{"compound": "C₃₄H₃₀N₄O₁₂", "space_group": "P1̄", "method": "r2SCAN+rVV10", "energy separation between the two highest valence bands [eV]": 0.09}
{"compound": "Ba₃Bi₂InO₉", "space_group": "P3̄m1", "method": "r2SCAN", "density of states at the Fermi level with spin-orbit coupling [per eV per atom]": 0.06}
{"compound": "Sc₂RuPdC", "space_group": "P4/mmm", "method": "r2SCAN", "absolute value of eQV_zz/h at the ruthenium nucleus [MHz]": 269, "frequency of the uppermost Ru NQR line [MHz]": 80.7, "V_zz(Pd) [×10²¹ V/m²]": 9.24, "EFG asymmetry (Pd)": 0.00, "absolute value of eQV_zz/h at the palladium nucleus [MHz]": 148, "frequency of the uppermost Pd NQR line [MHz]": 44.3}
{"compound": "MnCo₃", "space_group": "Pmmn", "method": "r2SCAN", "V_zz(Mn) [×10²¹ V/m²]": 0.47, "EFG asymmetry (Mn)": 0.94, "absolute value of eQV_zz/h at the manganese nucleus [MHz]": 3.76, "frequency of the uppermost Mn NQR line [MHz]": 1.00}
{"compound": "Sr₃RuN₃", "space_group": "Cmcm", "method": "HSE06", "largest magnitude of the magnetisation integrated over one Ru-centred atomic sphere [Bohr magnetons]": 0.43, "largest magnitude of the magnetisation integrated over one N-centred atomic sphere [Bohr magnetons]": 0.13}
{"compound": "LuUF₆", "space_group": "Fm3̄m", "method": "r2SCAN+U shifted to the HSE06 gap", "static refractive index n(0)": 1.44, "high-frequency relative permittivity": 2.07, "refractive index n (λ = 589 nm)": 1.46, "optical absorption edge at 1 μm⁻¹ (direct transitions only) [eV]": 3.60, "calculated excess of the optical onset over the energy gap [eV]": 1.42, "optical absorption edge at 10 μm⁻¹ (direct transitions only) [eV]": 4.00}
{"compound": "ZrIr3B4", "space_group": "P63/m", "method": "r2SCAN", "zirconium 4d occupation number per atom": 3.0, "occupied Zr 4d band center relative to the Fermi level [eV]": -4.45, "iridium 5d occupation number per atom": 7.8, "occupied Ir 5d band center relative to the Fermi level [eV]": -4.58, "boron 2p occupation number per atom": 2.5, "occupied B 2p band center relative to the Fermi level [eV]": -5.72}
{"compound": "BaZr(AsO₄)₂", "space_group": "P3̄", "method": "r2SCAN", "elastic modulus c11 [GPa]": 64.2, "elastic modulus c12 [GPa]": -0.3, "elastic modulus c13 [GPa]": 29.7, "elastic modulus c33 [GPa]": 69.7, "elastic modulus c44 [GPa]": 35.4, "elastic modulus c14 [GPa]": 5.9}